First-principles data

Calculations on rhombohedral La₃TlK₄S₈ (R3̄m, No. 166) with r2SCAN+rVV10 shifted to the HSE06 gap yield a refractive index at long wavelengths of 2.33, an electronic permittivity of 5.43, a refractive index at 589 nm of 2.45, a birefringence at long wavelengths of 0.195, a birefringence at 589 nm of 0.191 and an onset of direct absorption at 1 per μm of 1.33 eV. With r2SCAN+rVV10 shifted to the HSE06 gap, we obtain for triclinic C₁₅H₉Br₃N₂O₄S (P1̄, No. 2) a refractive index at long wavelengths of 1.89, an electronic permittivity of 3.58, a refractive index at 589 nm of 1.97, a birefringence at long wavelengths of 0.416, a birefringence at 589 nm of 0.521 and a Abbe number of 13. With r2SCAN+U+rVV10 shifted to the HSE06 gap, we obtain for triclinic In₂MnMgBr₆ (P1̄, No. 2) a refractive index at long wavelengths of 2.12, an electronic permittivity of 4.49, a refractive index at 589 nm of 2.21, a birefringence at long wavelengths of 0.020, a birefringence at 589 nm of 0.018 and a Abbe number of 16. Calculations on tetragonal ZrAg₄Se₄ (I4̄2m, No. 121) with r2SCAN+rVV10 shifted to the HSE06 gap yield a refractive index at long wavelengths of 2.62, an electronic permittivity of 6.87, a refractive index at 589 nm of 2.90, a birefringence at long wavelengths of 0.031, a birefringence at 589 nm of 0.025 and an onset of direct absorption at 1 per μm of 2.41 eV. With r2SCAN+U shifted to the HSE06 gap, we obtain for SrMn2F6 (P-31m) a refractive index at long wavelengths of 1.45, an electronic permittivity of 2.11, a refractive index at 589 nm of 1.46, a birefringence at long wavelengths of 0.014, a birefringence at 589 nm of 0.015 and a Abbe number of 80. With r2SCAN+rVV10 shifted to the HSE06 gap, we obtain for rhombohedral CuPCl (R3̄m, No. 166) a refractive index at long wavelengths of 2.83, an electronic permittivity of 8.03, a refractive index at 589 nm of 2.82, a birefringence at long wavelengths of 0.204, a birefringence at 589 nm of 0.543 and an onset of direct absorption at 1 per μm of 1.45 eV. Calculations on monoclinic Pu₂ONBr (C2/m, No. 12) with r2SCAN shifted to the HSE06 gap yield a refractive index at long wavelengths of 2.72, an electronic permittivity of 7.40, a refractive index at 589 nm of 3.38, a birefringence at long wavelengths of 0.381, a birefringence at 589 nm of 0.744 and an onset of direct absorption at 1 per μm of 1.97 eV. With r2SCAN+rVV10 shifted to the HSE06 gap, we obtain for orthorhombic NaH₃S (Pmc2₁, No. 26) a refractive index at long wavelengths of 1.53, an electronic permittivity of 2.34, a refractive index at 589 nm of 1.56, a birefringence at long wavelengths of 0.056, a birefringence at 589 nm of 0.056 and a Abbe number of 25.